Computed values

ruthenium cobalt nickel silicide (RuCoNiSi$_6$) [P3m1]
functional: r²SCAN
density of states within about 0.2 eV of the Fermi energy: 0.306 states/eV per atom

intermetallic Nd$_3$NiAu$_5$ [R$\bar{3}$]
functional: GGA-PBE
unit cell dimension a: 8.669 Å
c: 18.58 Å

lutetium tantalum oxide (LuTaO$_4$) [I$\bar{4}$m2]
functional: LDA
theoretical E$_{gap}$: 2.5 eV

alpha-Li$_2$O
functional: r²SCAN
density ρ: 2.076 g/cm^3
mean nearest-neighbour distance: 1.980 Å
unit cell dimension a: 4.573 Å
mean O-site bond distance (CN = 8): 1.980 Å
experiment: density 2 g/cm³ (293 K), a = 4.611 Å (anti-fluorite, 298 K)

Sr2H3I [P-3m1], +2% uniaxial strain along [1-100], other dimensions held
functional: GGA-PBE
theoretical minimum vertical band gap: 2.610 eV

yttrium carbide (Y$_2$C$_3$) [I$\bar{4}$3d], +0.75% isotropic strain within the (001) plane
functional: SevenNet-0 (machine-learned potential)
cell volume per atom: 14 A^3/atom

strontium rhodium oxide (Sr$_2$RhO$_4$) [I4/mmm], 5 GPa
functional: GGA-PBEsol
density of states within about 0.2 eV of the Fermi energy: 0.471 states/eV per atom
DOS spin polarization near E$_F$: -25.81 %
largest local spin magnetic moment μ$_{spin}$: 0.563 μB

LaNdO3 [P3m1], +0.8% biaxial strain in the (0001) plane
functional: LDA
largest local spin magnetic moment μ$_{spin}$: 2.806 μB
strain energy per atom: 1.383 meV/atom
average in-plane normal stress (+ tensile, − compressive): 1.981 GPa

Sn$_2$PtSSe$_5$, nanosheet, biaxial strain ε$_∥$ = +4.5%
functional: LDA
remark: doubtful
valence band maximum below the vacuum level: 6.2 eV

TaSbV$_2$O$_{10}$ [P4], +0.8% isotropic strain within the (001) plane
functional: PET-OMat-S+D3(BJ) (machine-learned potential)
strain energy per atom: 0.654 meV/atom
average in-plane normal stress (+ tensile, − compressive): 0.987 GPa

intermetallic CoNi$_2$Al$_3$ [P4/mmm], +2% isotropic strain within the (001) plane
functional: LDA
cell volume per atom: 11 A^3/atom

Mn$_3$TeO$_6$ [R$\bar{3}$]
functional: mBJ
remark: not the ground state
largest local spin magnetic moment μ$_{spin}$: 4.557 μB